With harmonic transition-state theory on r2SCAN+rVV10//rev-vdW-DF2, we obtain for the reaction SiH3OH* → SiH3* + OH* on Si-terminated Mo5Si3(110) (remark: the same calculation in rev-vdW-DF2 missed its lab check on barriers) a log10 of the forward rate constant in s⁻¹ at 200 °C of -0.9, a log10 of the forward rate constant in s⁻¹ at 300 °C of 1.4, a log10 of the forward rate constant in s⁻¹ at 400 °C of 3.0, a log10(k_rev/s⁻¹) at 300 °C, per site at unit coverages of -0.2 and a log10 of the reactive sticking probability at 300 °C of -2.5.

Calculations on the reaction N-H* + Hf(NMe2)4 → N-Hf(NMe2)3* + HNMe2 (Hf(NMe2)4 = tetrakis(dimethylamido)hafnium) at a full inhibitor layer of pivalic acid (bound by tBuCOOH + NH2* → C5H9O2* + NH3; 3.4 per nm²), less one molecule per cell, on amorphous Si3N4 with 4.3×10¹⁴ cm⁻² NH2 and 4.3×10¹⁴ cm⁻² NH (A = 1.16 nm² per cell) with rev-vdW-DF2//r2SCAN+rVV10 (remark: not checked against measurements; its edge-sharing tetrahedra may be unusually reactive; one patch of a glass that a learned potential made; the slab has a lower form) yield a transition-state level, with the zero of energy at the separated reactants of 2.05 eV, an activation barrier relative to the adsorbed state of 2.77 eV, a change in transition-state energy due to the inhibitor (inhibited − uninhibited, most favorable site on each) of 2.68 eV, a ΔE_rxn (separated reactants → adsorbed products) of 1.69 eV and a reaction energy between isolated reactants and isolated products of 1.28 eV.